First-principles data

| crystal | system | method | remark | transition level above valence band of amorphous InGa3Zn2O8 (0/-1) [eV] | transition level below conduction band of amorphous InGa3Zn2O8 (0/-1) [eV] | transition level above valence band of amorphous HfO2 (0/-1) [eV] | transition level below conduction band of amorphous HfO2 (0/-1) [eV] |
|---|---|---|---|---|---|---|---|
| Zn on Hf's site near the interface of amorphous HfO2 on amorphous InGa3Zn2O8 | 0.9 Å into the amorphous HfO2 from interface 2, at a site bonded to 6 O | HSE06 hybrid DFT | one site in one model; a metastable level; involves a charge at which the stack's own anions bond to each other; this method missed its lab check | 2.06 | 0.81 | 1.98 | 3.57 |